Simulation summary

Task: estimate the LAK result for K₂GeBr₆ (space group P2₁/c) (remark: doubtful: it includes the strain energy of another functional's geometry).
Answer: energy relative to the P4/mnc phase -2.10 meV/atom